Simulation summary

crystal; space group; system; functional; remark; result
tetragonal ZnPd3Y2Si4; #115; (001) plane strained biaxially by +1%; DFT (r2SCAN); -; "D(E) averaged from about 0.2 eV below to about 0.2 eV above EF 0.276 states/eV per atom; elastic strain energy 1.230 meV/atom; mean in-plane stress (negative in compression) 1.176 GPa"
rhombohedral ZnNiCo2Mg4; #166; -; mBEEF; -; "D(E) averaged from about 0.2 eV below to about 0.2 eV above EF 0.465 states/eV per atom; spin polarization near EF -34.10 %; maximum spin magnetic moment on a single atom 1.669 μB"
tetragonal InPd5Zr4; #123; -; HISS; -; D(E) averaged from about 0.2 eV below to about 0.2 eV above EF 0.615 states/eV per atom
rhombohedral NbZrO4; #166; +2% uniaxial deformation along [0001], cell otherwise fixed; DFT (PBEsol); -; "D(E) averaged from about 0.2 eV below to about 0.2 eV above EF 1.035 states/eV per atom; elastic strain energy 3.700 meV/atom; uniaxial stress (tension positive) 5.891 GPa"
tetragonal Al4CuIr5; #123; (001) plane strained biaxially by -1.5%; DFT (LDA); -; D(E) averaged from about 0.2 eV below to about 0.2 eV above EF 0.281 states/eV per atom
trigonal CuZr2AsP; #156; at 10 gigapascals; AM05; -; D(E) averaged from about 0.2 eV below to about 0.2 eV above EF 0.503 states/eV per atom
orthorhombic RuCo2IrSi4; #47; -; MVS; -; D(E) averaged from about 0.2 eV below to about 0.2 eV above EF 0.475 states/eV per atom
Nb6MnMg; Pm-3; on the lattice of Nb6MnAl; DFT (PBEsol); doubtful; D(E) averaged from about 0.2 eV below to about 0.2 eV above EF 0.640 states/eV per atom
Sr2Ga2Bi; Cmmm; -; HSEsol+SOC; -; D(E) averaged from about 0.2 eV below to about 0.2 eV above EF 0.417 states/eV per atom
orthorhombic Y5AsSe4; #71; -; DFT (r2SCAN); -; D(E) averaged from about 0.2 eV below to about 0.2 eV above EF 0.439 states/eV per atom
tetragonal AgRu4MoNb2; #123; -3% equibiaxial strain in (001), other strain components zero; optB88-vdW; -; D(E) averaged from about 0.2 eV below to about 0.2 eV above EF 0.775 states/eV per atom
hexagonal ZnNi6Mn; #187; -3.6% uniaxial deformation along [1-100], cell otherwise fixed; OFR2; -; "D(E) averaged from about 0.2 eV below to about 0.2 eV above EF 0.854 states/eV per atom; spin polarization near EF -42.01 %; maximum spin magnetic moment on a single atom 3.283 μB"